When the hexagonal SrZn5(0001) surface in P6/mmm (3 Zn termination above SrZn2) is calculated with r2SCAN, the WF is 4.57 eV.
When the CsCl-type PdIn(1 1 1) surface (a half-occupied layer of Pd termination above In) is calculated with r2SCAN, the WF is 4.43 eV.
We ran r2SCAN on the orthorhombic Zr3NiO(0 0 1) surface in Cmcm (a half-occupied layer of O termination above Zr) and found that its WF is 3.13 eV.
We ran r2SCAN on the rhombohedral CuGeAsSe(10-11) surface in R3m (a half-occupied layer of Se termination above Cu) and found that its WF is 5.32 eV.
When the tetragonal SrMg4Ge2(1 0 0) surface in P4_2/mnm (Sr termination above Mg) is calculated with r2SCAN, the WF is 2.98 eV.
When the (101) surface of Ba2Ti2Fe2As4O in I4/mmm (ending in As over Ti) is calculated with r2SCAN, the WF is 4.64 eV.
When the (102) surface of FeB-type YCu in Pnma (ending in 2 Cu over Y) is calculated with r2SCAN, the WF is 3.21 eV.
When the (103) surface of Hf2Cd in I4/mmm (ending in Hf2Cd over Hf2Cd) is calculated with r2SCAN, the WF is 4.34 eV.
We ran r2SCAN+rVV10 on the cubic TbSb(1 1 1) surface in Fm-3m (a half-occupied layer of Tb termination above Sb) and found that its WF is 2.31 eV.
When the rhombohedral Pd3Te2(11-20) surface in R32 (a half-occupied layer of Pd termination above 2 Pd) is calculated with r2SCAN, the WF is 4.75 eV.
When the rhombohedral Ho2Zn17(10-11) surface in R-3m (a half-occupied layer of Zn termination above 2 Zn) is calculated with r2SCAN, the WF is 4.11 eV.
When the tetragonal BaPd2Sb2(0 0 1) surface in P4/nmm (a half-occupied layer of Ba termination above Pd) is calculated with r2SCAN, the WF is 1.45 eV.
We ran r2SCAN on the monoclinic Mn2Fe(2 0 -1) surface in C2/c (Mn termination above Fe, Mn and Mn) and found that its WF is 3.83 eV.
We ran r2SCAN on the tetragonal La2Cu2In(1 1 0) surface in P4/mbm (a half-occupied layer of In termination above La) and found that its WF is 3.52 eV.
We ran r2SCAN on the cubic Ti2MnFe(1 0 0) surface in Fm-3m (MnFe termination above 2 Ti) and found that its WF is 3.64 eV.
When the rhombohedral Hf4C3N(0001) surface in R-3m (a half-occupied layer of N termination above Hf) is calculated with r2SCAN, the WF is 5.00 eV.